{"formula": "a free-standing (011) film of 8 cation layers cut from antipolar orthorhombic (Pbca) ZrO2", "case": "indexed on a 10.1 × 5.3 × 5.1 Å cell, with 6 H2O taken up on each face per 74 Å² cell", "xc": "r2SCAN+rVV10", "remark": "not checked against measurements", "surface stress along the cell's 7.32 Å edge (positive if tensile) [N/m]": 1.57, "surface stress perpendicular to the cell's 7.32 Å edge (positive if tensile) [N/m]": -0.38, "magnitude of the shear surface stress along the cell's 7.32 Å edge [N/m]": 0.33}